{"compound": "AgK2S4V", "space_group": "Fddd", "method": "r2SCAN+rVV10", "formation enthalpy [eV per atom]": -1.11}
{"compound": "Gd3Mg5Tl4", "space_group": "P2/m", "method": "LDA", "formation enthalpy [eV per atom]": -0.31}